1. H/Si(110) at a coverage of one H on every top-layer Si atom, etch step (*Si)(*SiH)2SiF + HF(g) + NH3(g) → (*Si)(*SiH)SiF2 + *SiH2 + NH3(g) (HF breaking the Si-Si chain bond, with NH3 as the proton's relay), 1.25 nm² supercell: transition-state theory on rev-vdW-DF2//r2SCAN+rVV10 (remark: r2SCAN+rVV10 missed its lab check on barriers) log10 of the rate constant of crossing the barrier in s⁻¹ (from the adsorbed state, 25 °C) -9.3, log10 of the rate constant of crossing the barrier in s⁻¹ (from the adsorbed state, 250 °C) -0.3, log10 of the rate constant of crossing the barrier in s⁻¹ (from the adsorbed state, 600 °C) 4.6
2. Al(NMe2)3 adsorbed on bare Ru(0001), coverage 0.99 × 10¹⁴ cm⁻², molecular state: r2SCAN+rVV10 net Bader charge on the adsorbate 0.29 e, work function change on adsorption -1.89 eV
3. RhAl [Pm-3m, no. 221], Cl diffusing interstitially: RPBE on rescaled r2SCAN geometries (remark: not checked against measurements; the small cell strains the interstitial, raising its energy; the small cell strains the saddle, raising its energy) migration barrier for diffusion in three dimensions (without zero-point energy) 0.36 eV, migration barrier for diffusion in three dimensions (with zero-point energy from r2SCAN) 0.34 eV
4. IrAl [Pm-3m], free-standing 0.75 nm thick (100) film, 5 atomic layers, both faces Al-terminated, 300 K, current along [011]: RPBE on rescaled r2SCAN geometries (remark: not checked against measurements) ballistic conductance per width 4.71 G₀/nm, ballistic conductance per cross-sectional area 0.482 ×10¹⁵ S/m², ratio to the bulk's ballistic conductance per area 1.50, ratio to the bulk's conductivity (at the same constant relaxation time) 0.883, share of the ballistic conductance in the better-conducting spin channel 50 %
5. antipolar Pbca HfO2 (001) slab in vacuum (6 cation layers), indices for (a, b, c) = (10.0, 5.2, 5.0) Å, 5 H2O(ads) per 52 Å² on each side: LDA on r2SCAN+rVV10 geometries (remark: not checked against measurements) energy relative to the bulk monoclinic (P21/c) phase and free H2O at 0 K -145.2 meV per cation, energy of the crystal that it was cut from relative to the bulk monoclinic (P21/c) phase 28.9 meV per cation
6. ZnInGaO4 [R3m], Ge on In's site, ordered model, charge +1, no free-carrier scattering, averaged over directions: PBEsol (partly with r2SCAN force constants) + T-matrix and Boltzmann transport (remark: the same calculation in r2SCAN missed its lab check on dopants that give free carriers; the defect's scattering is probably a little low; the real, disordered material conducts heat much less well) lattice thermal conductivity at 300 K (1e17 defects/cm³) 23.2 W/(m K), lattice thermal conductivity at 300 K (1e18 defects/cm³) 23.2 W/(m K), lattice thermal conductivity at 300 K (1e19 defects/cm³) 23.0 W/(m K), lattice thermal conductivity at 300 K (1e20 defects/cm³) 21.5 W/(m K), lattice thermal conductivity at 300 K (1e21 defects/cm³) 15.7 W/(m K)
7. isolated Na atom dissolved interstitially in a-C:H (H atomic fraction 36%), charge state 0, ground-state site in each structural model, averaged over models: r2SCAN+rVV10 on r2SCAN geometries (remark: not checked against measurements; the glass is a bond-switching model; charge or spin leaves the guest in some cells) solution energy (against bulk Na) 0.31 eV, solution energy (against a free Na atom) -0.83 eV
8. TiSi2 [Fddd, no. 70], Ga substituting for Si: DFT (r2SCAN) Bader charge of Ga -0.28 e, magnetic moment of Ga 0.0 μB, relaxation volume 3.7 Å³, shortest Ga-Si distance 2.56 Å, shortest Ga-Ti distance 2.59 Å
9. 3C-SiC [F-43m], Al on Si's site next to B on Si's site, 3C polytype, charge 0, Cs symmetry: HSE06 at r2SCAN's lattice mean distance from B to 3 C neighbours (for the defect's B) 1.642 Å
10. hydrolysis of Si(OSiH3)2(OH)–OSiH3 (a cluster mimicking SiO2) at the Si–O bond promoted by H3PO4(aq), plus 3 explicit H2O, etchant conc. 1 M, proceeding associatively on a path other than the lowest found: r2SCAN-D4/SMD//B3LYP-D4 (remark: this method missed its lab check) Gibbs energy barrier at 25 °C (largest rise from the reactants or any minimum reached first) 85.5 kJ/mol
11. near-interface Si dangling bond with three N back-bonds at Si3N4 on both polar faces of GaN, 5.1 Å into the amorphous Si3N4 from interface 2, the N face, (000-1), of GaN against Si3N4, total charge +1, reaction: Si-H + H on an anion → bare Si + H2: HISS (remark: one path at one site in one model; the H2 is bound to the site; not checked against measurements) energy of the initial state relative to the neutral dangling bond alone, H2 in the gas and a hole at the valence edge of GaN -4.38 eV, energy of the transition state relative to the neutral dangling bond alone, H2 in the gas and a hole at the valence edge of GaN -2.12 eV, energy of the final state relative to the neutral dangling bond alone, H2 in the gas and a hole at the valence edge of GaN -2.27 eV
12. Pt2Si [I4/mmm, no. 139], Pt-on-Si antisite: LAK + defect scattering theory (remark: not checked against measurements; spin-orbit coupling would change it) residual resistivity in the dilute limit (averaged over directions) 22.0 μΩ cm per at.%
13. reaction ring-C6* → chain-C6* on Al-terminated θ-CuAl2(001), chain-C6: a chain of bare carbon atoms, ring-C6: a ring of bare carbon atoms: rev-vdW-DF2 (remark: not checked against measurements; the surface itself rearranges) reaction energy (each species adsorbed separately) -0.87 eV
14. (0001) surface of wurtzite CoO bearing 5.7 bridging OH groups per square nanometre, representing cobalt native oxide, reaction O-H* + Hf(NMe2)4 → O-Hf(NMe2)3* + HNMe2 (Hf(NMe2)4 = tetrakis(dimethylamido)hafnium) at a full inhibitor layer of aniline (bound by aniline + OH* → C6H6N* + H2O; 3.6 per nm²), 1.40 nm² surface unit cell: rev-vdW-DF2//r2SCAN+rVV10 (remark: not checked against measurements; a product has no bond to the surface, and might desorb; a surface atom is drawn up, over an unknown barrier; this method nearly closes the oxide's gap) reaction energy (from the separated reactants to the adsorbed products) -0.59 eV, reaction energy (from the separated reactants to the separated products) -0.33 eV
15. [Fe(C2H3N3)(H2O)5]3+ in water, octahedral, sextet, ligand bound by 1 ring N, protonated at ring N; ligand, in any protonation state: 1,2,3-triazole: ωB97M-V/SMD//B3LYP-D4 with no outer waters intrinsic atomic orbital charge on Fe 2.00 e, intrinsic atomic orbital charge on the 1,2,3-triazole ligand 0.23 e, mean intrinsic atomic orbital charge per water ligand 0.15 e, intrinsic atomic orbital charge on the most positive H 0.462 e, spin population on Fe 4.40
16. gas-phase dissociation Zn(nPr) → Zn + nPr: PBE0-D3(BJ)//ωB97X-D3(BJ) (remark: not checked against measurements) bond dissociation energy at 0 K 0.51 eV
17. α-cristobalite SiO2(101) surface with 4.9 Cl atoms per nm², tricarbonyl(trimethylenemethane)ruthenium adsorbed, 1.63 nm² surface unit cell: transition-state theory on r2SCAN+rVV10 (remark: not checked against measurements) log10 of the rate constant of molecular desorption in s⁻¹ (150 °C) 12.8
18. transition state in the aqueous oxidation of the Si-Si bond of SiH(SiH3)2-SiH3 (a cluster model of silicon) by HOCl, 3 further explicit waters, etchant at 1 mol/L, one-step oxidation; at this point: 2 Si-O bonds form, Si-Si breaks and O-Cl breaks: ωB97M-V/SMD//B3LYP-D4 Si-Si Wiberg bond order (bond to the leaving group) 0.78, intrinsic atomic orbital charge on the central Si -0.04 e, intrinsic atomic orbital charge on the leaving Si 0.61 e, Si-O Wiberg bond order (forming bond) 0.11
19. atomic O adsorbed on hydroxylated rutile SnO2(110), with 4.7 terminal OH and 4.7 bridging OH per nm², coverage 0.78 per nm²: RPBE-D3//r2SCAN+rVV10 (remark: not checked against measurements; depends on the slab's thickness; at best metastable, as a reacted form is lower in r2SCAN+rVV10; a bond of the surface opens) adsorption energy (negative if bound) -1.32 eV, adsorption energy (against half a free O2 molecule) 1.58 eV
20. sphalerite-type GaN with Zr occupying 6.25% of the cation sublattice and compensating vacancies occupying 2.08% of it, fully relaxed Ga44Zr3N48 supercell, one special quasi-random structure: HSE06 on r2SCAN+rVV10 geometries (remark: not checked against measurements) highest filled level relative to the wurtzite phase's (aligned at the anions) -0.28 eV, lowest empty level relative to the wurtzite phase's (aligned at the anions) -0.17 eV
21. the reaction SiIOCH3* → CH3O* + SiI* on Si-terminated NbSi2(10-12): harmonic transition-state theory on rev-vdW-DF2 (remark: this method missed its lab check on barriers; the surface itself rearranges; the barrier may be too low, as DFT didn't follow the whole path) log10 of the forward rate constant in s⁻¹ (200 °C) 12.5, log10 of the forward rate constant in s⁻¹ (300 °C) 12.5, log10 of the forward rate constant in s⁻¹ (400 °C) 12.6
22. gaseous GaH(OtBu)⁻, singlet, anion of: (tert-butoxo)hydridogallium: ωB97X-D3(BJ) zero-point energy 3.530 eV
23. interstitial hydrogen near the SiO2-on-Si0.75Ge0.25(001) interface, Si0.75Ge0.25 strained to Si, distance to interface 1 = 5.6 Å, in a-SiO2, CN(O) = 1 at q = +1, CN(Si) = 1 at q = -1: HISS (remark: one site in one model; shallow levels aren't counted; its depth differs with its charge) stable charge with the Fermi level at the VBM of Si0.75Ge0.25 1 e, stable charge with the Fermi level at the CBM of Si0.75Ge0.25 -1 e
24. gaseous TaO(OMe)3⁻, doublet, anion of: trimethoxooxotantalum: ωB97X-D3(BJ) (remark: the ion is at best metastable) shortest Ta-O distance (center to ligand) 1.761 Å, longest Ta-O distance (center to ligand) 2.000 Å, smallest O-Ta-O angle 89 degrees, largest O-Ta-O angle 149 degrees
25. the aqueous cleavage of the B-O bond of [B(OH)F2-OSiH3]⁻ (a cluster model of borosilicate glass) by water, 3 further explicit waters, in pure water, dissociative path: ωB97M-V/SMD//B3LYP-D4 (remark: this method missed its lab check; rough, as its top isn't a saddle) Gibbs energy barrier at 25 °C (largest rise from the reactants or any minimum reached first) 108.3 kJ/mol, log10 of the Eyring rate per bond in s⁻¹ (25 °C, in pure water) -6.2
26. In–N bond cleavage by aqueous HF in [In(OH)3–NH2]⁻ (a cluster model of InN in alkaline solution), 3 extra explicit H2O, [etchant] = 1 M, incoming ligand coordinates to the metal first: ωB97M-V/SMD//B3LYP-D4 (remark: this method missed its lab check; includes the metal's uptake of water; the metal may hold too few waters) electronic energy of the reactant complex relative to the separated reactants -155.9 kJ/mol, electronic energy of the first transition state relative to the separated reactants (In-F forms) -132.5 kJ/mol, electronic energy of the intermediate relative to the separated reactants (with the bond whole and a new group other than water on the metal) -173.0 kJ/mol, electronic energy of the second transition state relative to the separated reactants (In-N breaks) -124.5 kJ/mol, electronic energy of the product complex relative to the separated reactants -135.3 kJ/mol
27. elementary step SiHCH3* → SiCH3* + H* on the Si-terminated (011) surface of IrSi (axes b < a < c): rev-vdW-DF2 (remark: not checked against measurements) reaction energy (each species adsorbed separately) 0.00 eV
28. the reaction BBB* → B2* + B* on Rh(111): harmonic transition-state theory on optB88-vdW//rev-vdW-DF2 (remark: the same calculation in rev-vdW-DF2 missed its lab check on barriers) log10 of the forward rate constant in s⁻¹ (200 °C) 6.8, log10 of the forward rate constant in s⁻¹ (300 °C) 7.9, log10 of the forward rate constant in s⁻¹ (400 °C) 8.6, log10 of the backward rate constant in s⁻¹ (300 °C, per site at unit coverages) 8.3
29. amorphous Ta2O5 film surface with an areal OH density of 4.7/nm², reaction O-[C4H12NSi]* + Ru(EtCp)2 → O-Ru(EtCp)* + [C4H12NSi]EtCp (Ru(EtCp)2 = bis(ethylcyclopentadienyl)ruthenium) at a full inhibitor layer of bis(dimethylamino)dimethylsilane (bound by SiMe2(NMe2)2 + H* → SiC4H12N* + C2H7N; 3.1 per nm²), less one molecule per cell,, 1.27 nm² surface unit cell: r2SCAN+rVV10 (remark: not checked against measurements; from a constrained structure, not a true saddle; one patch of a glass that a learned potential made; the slab has a lower form) transition-state energy (relative to the separated reactants) 4.22 eV, activation barrier (from the adsorbed state) 4.97 eV
30. Co2Si [Pnma, no. 62]: rev-vdW-DF2 (remark: a lower electronic state may exist) formation energy -0.44 eV/atom; vs measured: formation enthalpy -27.6 kcal/mol (298 K, listed as formation energy)
31. adsorbed AlCl on Al/Co-terminated CoAl(110): RPBE//rev-vdW-DF2 (remark: the same calculation in rev-vdW-DF2 missed its lab check) adsorption energy (negative if bound) -2.64 eV, formation energy (against Al(s), HCl(g) and H2(g)) -2.30 eV
32. the reaction SiH2Cl* → SiHCl* + H* on Si-terminated hexagonal MoSi2(10-11): optB88-vdW//rev-vdW-DF2 (remark: not checked against measurements; a pose with a barely broken bond is lower) reaction energy (each species adsorbed separately) -0.68 eV